DFT results

Calculations on monoclinic SiSTe in #14 with r2SCAN+D3(BJ) yield a direction-averaged hole mass m_h (harmonic mean) of 1.429 m_e.
Calculations on a neutral O vacancy (site 1 of 4) in BaCaSn2O6 in Pmn21 (40-atom cell, from the pure elements) with MACE-MPA-0+D3(BJ) (machine-learned potential) yield a formation energy of 4.04 eV.
With GGA-PBEsol, we obtain for Nb2Cu3Si in P63/mmc an electronic DOS in a window of about ±0.4 eV centered on the Fermi energy of 0.977 states/eV per atom.
Calculations on an ultrathin sheet of monoclinic GeSb2SeTe3 in #6 (1 layer) with HSE06@PBE (remark: doubtful) yield an electron affinity of 4.80 eV.
With revTPSS, we obtain for Sn_Ge in orthorhombic Ca2GeS4 in #40 (1 in 4) (remark: doubtful: it includes the strain energy of another functional's geometry) a substitutional energy of 0.09 eV.
Calculations on a rhombohedral YSiO(11-20) slab in #166 (7.5 Å film) with EV93 yield an electron affinity of 3.17 eV.
Calculations on the (100) surface of SnSe3 in P21/m (11.1 Å film) with HSEsol yield a calculated band-gap energy of 0.47 eV.
With PET-OMAD-S (machine-learned potential), we obtain for Mg_Sc in tetragonal ScRhAu2 in #123 (1 in 8) a substitutional energy of 1.16 eV.